Task: estimate the phonons at Γ and the response to a field (r²SCAN+rVV10) result for Zn₃TeS₂ (#43).
Answer: static relative permittivity supplied to AMSET 9.4 and ħω_po 37 meV